DFT results

Task: estimate the transition-state theory on r2SCAN+rVV10 result for one CO molecule in normal-density amorphous SiO2 generated by bond switching (bottleneck geometry for a single cell: centre to nearest atom of the empty glass 2.41 Å, ring composition 8 Si and 8 O, shortest guest–glass separation C···O 2.49 Å) (remark: not checked against measurements; the glass is a bond-switching model; uncertain by an order of magnitude or more; a real film may be far more permeable).
Answer: log10 of that cell's dilute-gas permeability in mol/(m s Pa) at 25 °C -27.2, log10 of that cell's dilute-gas permeability in mol/(m s Pa) at 200 °C -22.9, log10 of that cell's dilute-gas permeability in mol/(m s Pa) at 400 °C -20.7 and log10 of that cell's dilute-gas permeability in mol/(m s Pa) at 900 °C -18.4